We ran harmonic transition-state theory on r2SCAN+rVV10//rev-vdW-DF2 on the reaction Ti(CH3)Cl3* → Ti(CH2)Cl3* + H* on Al-terminated Al3Ti(110) precovered with 3.6 CH3CH(CH2)CH3 per nm² (1.4 nm² cell) (remark: the same calculation in rev-vdW-DF2 missed its lab check on clean surfaces' barriers; a lower path may have been missed; may be too fast, as any rise to the separated fragments isn't counted) and found that its log10(k_1/s⁻¹), forward step, T = 200 °C is -1.3, its log10(k_1/s⁻¹), forward step, T = 300 °C is 1.0, its log10(k_1/s⁻¹), forward step, T = 400 °C is 2.7 and its log10 of the reactive sticking probability at 300 °C, assuming no blocking by the layer is -10.8. When a surface Pd atom (bonded to H and 9 Pd; level with the adsorbate-free surface's top heavy atom; one of 6 alike) beside reacted AsH3 (split into As (on Pd) and 3 × H (on Pd)) on pristine Pd(111) (coverage 0.95 × 10¹⁴ cm⁻²) is calculated with PBEsol ΔSCF on r2SCAN+rVV10 geometries (remark: its lab check passed, but had no case like this; other products may be lower), the Pd 3d5/2 binding energy (referenced to the Fermi level, calibrated to one measured line) is 335.04 eV and the XPS chemical shift of Pd 3d5/2 from the substrate component is -0.04 eV. We ran HISS + one-dimensional multiphonon theory with HSE06 coupling on La-site Co in hexagonal La₂O₃ (spin state with total moment 4 μB for defect charge 0 and 3 μB for defect charge -1) (remark: the host also self-traps holes; from an extrapolated curve; other routes probably dominate; such values missed their lab check badly, and real capture can be far faster) and found that its hole capture cross section by direct multiphonon emission at 300 K for the defect in charge state -1 is 2.9e-17 cm². When the reaction Ti(NMe2)4 → Ti(NMe2)3* + NMe2* (dissociative adsorption) on W(110), with half a layer of O in threefold hollows (2×1) (1.13 nm² cell) is calculated with transition-state theory on r2SCAN+rVV10 (remark: this method missed its lab check on barriers), the common logarithm of the rate constant in s⁻¹ for the adsorbed reactant to cross the barrier at 100 °C is 11.6, the common logarithm of the rate constant in s⁻¹ for the adsorbed reactant to cross the barrier at 200 °C is 11.9, the common logarithm of the rate constant in s⁻¹ for the adsorbed reactant to cross the barrier at 300 °C is 12.1 and the common logarithm of the rate constant in s⁻¹ for the adsorbed reactant to cross the barrier at 400 °C is 12.2. When Si-site Ti in hexagonal Pd₂Si [P6̄2m, hexagonal] (most stable of the symmetry-inequivalent sites, chemical-potential limits from the pure elements or the onset of spontaneous vacancies, other compounds neglected) is calculated with PBEsol on r2SCAN geometries (remark: not checked against measurements), the heat of solution of bulk titanium at the Pd-rich limit is -1.49 eV and the heat of solution of bulk titanium at the Si-rich limit is 0.80 eV. When substitutional Zr in cubic diamond (C) (spin state with total moment 0 μB for defect charge 0 and 1 μB for defect charge -1) is calculated with HISS (remark: such values missed their lab check), the reorganization energy in charge state 0, from the optimized geometry of charge state -1 is 0.13 eV, the S_HR in charge state 0, from the geometry of charge state -1 is 4.9, the effective phonon energy ħΩ in charge state 0, along the 0/-1 configuration coordinate is 27 meV, the reorganization energy in charge state -1, from the optimized geometry of charge state 0 is 0.69 eV, the S_HR in charge state -1, from the geometry of charge state 0 is 30 and the effective phonon energy ħΩ in charge state -1, along the 0/-1 configuration coordinate is 23 meV. When the oxidation of the Si–Si bond in the silicon cluster model Si(OH)₃-SiH₂SiH₃ by HO₂⁻ in aqueous solution (stepwise oxidative pathway, 1 M etchant, 3 added explicit waters) is calculated with r2SCAN-D4/SMD//B3LYP-D4 (remark: this method missed its lab check), the Gibbs free energy of the reactant complex relative to the separated reactants at 25 °C is -25.1 kJ/mol, the Gibbs free energy of the first transition state (Si-O bond formation) relative to the separated reactants at 25 °C is 9.9 kJ/mol, the free energy of the adduct intermediate relative to the isolated reactants at 25 °C is -5.9 kJ/mol, the Gibbs energy at 25 °C of the second activated complex (formation of Si–O, scission of Si–Si and O–O, transfer of hydrogen) taking the separated reactants as zero is -10.8 kJ/mol and the Gibbs free energy of the product complex relative to the separated reactants at 25 °C is -541.6 kJ/mol. When an O atom (neighbours Zn at 1.86 Å (which has 3 O), In at 2.12 Å (4 O), In at 2.15 Å (6 O); 2.6 Å from the defect) at an O vacancy with one H 2.6 Å away (charge -1; as H on metal; the missing O was bonded to 3 In; the metals nearest to the vacant site are In at 1.9 Å, In at 2.2 Å, In at 2.3 Å, In at 2.9 Å and Zn at 3.2 Å) in a-In–Ga–Zn–O with cation ratio In:Ga:Zn = 10:1:1 is calculated with LAK on r2SCAN geometries (remark: such values missed their lab check; a learned potential made the glass; it may ionize in a larger cell; metals trap two of the electrons, and in HSE06 such forms are almost never as stable as charge +1), the C_Q(¹⁷O) is 5.10 MHz and the quadrupolar asymmetry is 0.27. We ran LC-ωPBE-D3(BJ)/SMD//B3LYP-D4 on the aqueous cleavage of the Si-O bond of Si(CH2Cl)(CH3)2-OSiH3 (a cluster model of a silylated oxide or low-k film) by H3PO4 (3 further explicit waters, etchant at 1 mol/L, direct path with no adduct) (remark: this method missed its lab check) and found that its free energy of activation ΔG_act (25 °C, max. rise from reactants or any prior minimum) is 102.9 kJ/mol and its log10 of the pseudo-first-order Eyring rate constant per bond in s⁻¹ at 25 °C and 1 mol/L etchant is -5.2. We ran DFT (r2SCAN) on Pt on Ga's site in GaAl7N8 [Cm] (an ordered alloy) and found that its Bader charge on Pt for defect charge state q = -3 is -0.66 e. We ran transition-state theory with Eckart tunneling on ωB97M-V//ωB97X-D3(BJ) on the gas-phase oxidative addition Mo(EtCp)2 + CH4 → MoH(EtCp)2(CH3) (remark: this method missed its lab check on rates; needs a change of spin, so may be far slower; another path, which needs no crossing of spins, may set the rate; may be far slower at low pressure) and found that its log10 of the HPL rate coefficient (cm³ molecule⁻¹ s⁻¹) on the singlet PES at 100 °C is -23.9, its log10 of the HPL rate coefficient (cm³ molecule⁻¹ s⁻¹) on the singlet PES at 200 °C is -21.9, its log10 of the HPL rate coefficient (cm³ molecule⁻¹ s⁻¹) on the singlet PES at 300 °C is -20.5 and its log10 of the HPL rate coefficient (cm³ molecule⁻¹ s⁻¹) on the singlet PES at 400 °C is -19.5. When the etch step (*Ge)GeCl3 + Cl(g) → *Ge• + GeCl4(g) (Cl• breaking the last Ge-Ge back bond) on Ge(111) with one H on each top Ge atom (1.25 nm² surface cell) is calculated with r2SCAN+rVV10 (remark: this method missed its lab check on barriers; a barrierless path may exist; any barrier to the etchant's arrival is left out; its electronic state is in doubt; semilocal DFT tends to lower or remove radicals' barriers; the saddle covers only a later part of the step; the saddle covers only part of the step), the reverse activation barrier relative to the adsorbed products is 0.12 eV. We ran DFT (r2SCAN) on an O atom (bonded to 2 In and 2 Zn; 2.85 Å from the defect) at interstitial H (charge -1; as H on metal; nearest metals In at 1.9 Å, In at 1.9 Å, In at 3.2 Å, In at 3.2 Å and In at 3.5 Å) in amorphous InZnO_x (In/Zn = 5/1) (remark: not checked against measurements; a learned potential made the glass; usually not the lowest form at this charge; includes a lasting rearrangement of the glass; without the cell's charged background, about 0.2 eV higher per unit of positive charge; with the core hole its sign may differ) and found that its initial-state O 1s core-level shift (CLS) from the mean O binding energy in the defect-free film is -0.19 eV and its initial-state O 1s core-level binding energy shift relative to the same atom in the defect-free structure is 0.11 eV. When interstitial H near the Al₂O₃–GaAs(001) interface (As-terminated GaAs) (7.3 Å into the GaAs from interface 2, the lower As-terminated (001) face of GaAs against Al2O3, bonded to 1 As + 1 Ga at charge +1, bonded to 1 Ga at charge -1, Fermi level at the VBM of GaAs, against H2 molecules) is calculated with HISS (remark: one site in one model; its depth differs with its charge; not checked against measurements), the formation energy of the -1 charge state is 2.71 eV. We ran r2SCAN with half a core hole on an O atom (of a hydroxyl; neighbours Zn at 2.01 Å (which has 4 O), Ga at 2.04 Å (5 O), Zn at 2.23 Å (5 O); H at 0.987 Å; 0.99 Å from the defect) at interstitial H (charge +1; as a hydroxyl; nearest metals In at 2.5 Å, Zn at 2.5 Å, Zn at 2.5 Å, Ga at 2.7 Å and Ga at 3.0 Å) in a-In–Ga–Zn–O with cation ratio In:Ga:Zn = 3:1:2 (broadening = 1 eV, energy calibrated to expt. ZnO peak) (remark: not checked against measurements; a learned potential made the glass) and found that its O K-edge XAS peak cross-section (1st of 3 peaks) is 1.02 Mb, its cross section at the 2nd of 3 maxima in the O K-edge NEXAFS is 1.06 Mb and its photoabsorption cross-section σ at the 3rd of 3 O K-edge peaks is 1.27 Mb. When a surface Hf atom (bonded to 5 O and H, and to C of the adsorbate; 0.8 Å below the adsorbate-free surface's top heavy atom) beside intact adsorbed GaEt3 on HfO₂(001) (monoclinic, clean surface) (coverage 0.95 × 10¹⁴ cm⁻²) is calculated with HSE06 ΔSCF on r2SCAN+rVV10 geometries (remark: its lab check passed, but had no case like this; the surface is metastable, as it has a lower form; less sure for a transition metal in a compound), the XPS chemical shift of Hf 4f7/2 from the substrate component is 0.08 eV. When dissolved Cd in Mo2C [Pbcn] (rich limits set by the pure elements or spontaneous vacancies, ignoring other compounds) is calculated with PBEsol on r2SCAN geometries (remark: not checked against measurements), the Q_int (equilibrium, Mo-rich, from the most stable site) is 5.28 eV and the Q_int (equilibrium, C-rich, from the most stable site) is 5.58 eV. When an O atom (neighbours Ga at 1.84 Å (which has 4 O), Zn at 2.00 Å (5 O), Zn at 2.05 Å (4 O), Ga at 2.14 Å (5 O)) in a-In–Ga–Zn–O with cation ratio In:Ga:Zn = 2:1:3 (sample 7, generated by quenching, no defect introduced, smeared by 1 eV, energy axis anchored to the peak position measured for ZnO) is calculated with r2SCAN with half a core hole (remark: not checked against measurements; a learned potential made the glass), the O K-edge XAS peak cross-section (1st of 3 peaks) is 0.83 Mb, the cross section at the 2nd of 3 maxima in the O K-edge NEXAFS is 0.71 Mb and the photoabsorption cross-section σ at the 3rd of 3 O K-edge peaks is 1.19 Mb. We ran HSE06 on r2SCAN geometries on a Ga atom (bonded to 4 O; 3.05 Å from the defect) at interstitial H (charge +1; as a hydroxyl; nearest metals Ga at 2.4 Å, Ga at 2.4 Å, Ga at 2.8 Å, Zn at 3.0 Å and Ga at 3.1 Å) in a-In–Ga–Zn–O with cation ratio In:Ga:Zn = 1:4:1 (remark: such values missed their lab check; a learned potential made the glass) and found that its gallium-71 quadrupolar coupling C_Q is -11.6 MHz. When the entrance-channel complex of the gas-phase MoOCl₂F₂ + HF → MoOClF₃ + HCl protolysis (singlet spin state) is calculated with ωB97X-D3(BJ), the distance between the Mo and Cl atoms whose bond is broken in the reaction is 2.32 Å, the Mayer bond order of the Mo–Cl bond broken in the reaction is 0.97, the distance between the H and F atoms whose bond is broken in the reaction is 0.94 Å, the Mayer bond order of the H–F bond broken in the reaction is 0.91, the Mo–F separation for the bond created by the reaction is 2.55 Å and the Mo-F Mayer bond order (bond formed by the reaction) is 0.20. When the Ti-Ge pair (Ti_Si–Ge_Si) in 4H-SiC (4H polytype, charge 0, on the Si site with 4 C at 1.89 to 1.90 Å and the Si site with 4 C at 1.88 to 1.89 Å, atom: Ti with 4 C at 2.00 to 2.01 Å, part of the defect) is calculated with PBEsol ΔSCF on r2SCAN geometries (remark: such values missed their lab check, which had only other elements), the Ti 2p binding energy minus that of titanium substituting for silicon in charge state 0 is -0.04 eV. We ran HSE06 on r2SCAN geometries on an In atom (bonded to 5 O; 2.66 Å from the defect) at interstitial H (charge +1; as a hydroxyl; nearest metals Ga at 2.4 Å, In at 2.6 Å, In at 2.6 Å, In at 2.7 Å and In at 2.9 Å) in amorphous InGaO_x (In/Ga = 1/1) (remark: such values missed their lab check, which had only other elements; a learned potential made the glass) and found that its ¹¹⁵In nuclear quadrupole coupling constant (C_Q) is -218 MHz. When the etch step (*N)(*O)2Si(NH2) + HF(g) + HF(g) → (*N)(*O)2SiF + HF(g) + NH3(g) (HF replacing NH2, with a second HF as the proton's relay) on amorphous Si2N2O with 1.7 NH2, 3.4 OH and 3.4 NH per nm² (at the Si that starts bonded to O at 1.63, O at 1.64, N at 1.71 and N at 1.72 Å, whose 1.71 Å bond breaks, 1.18 nm² cell) is calculated with rev-vdW-DF2//r2SCAN+rVV10 (remark: not checked against measurements; one patch of a glass that a learned potential made; one site of one small amorphous model; the surface is metastable, as it has a lower form), the energy change on co-adsorbing the two unreacted molecules (negative means bound) is -1.72 eV. We ran G0W0@ωB97X-D3(BJ)//ωB97X-D3(BJ) on gaseous Ti(C5Me5) (name: (pentamethylcyclopentadienyl)titanium) (remark: not checked against measurements; a ground state's spin is unsure) and found that its ionisation energy of occupied level 13, counted from the highest, degenerate levels grouped is 15.5 eV, its ionisation energy of occupied level 14, counted from the highest, degenerate levels grouped is 17.0 eV, its ionisation energy of occupied level 15, counted from the highest, degenerate levels grouped is 20.0 eV, its ionisation energy of occupied level 16, counted from the highest, degenerate levels grouped is 22.9 eV, its ionisation energy of occupied level 17, counted from the highest, degenerate levels grouped is 24.3 eV and its ionisation energy of occupied level 18, counted from the highest, degenerate levels grouped is 26.9 eV.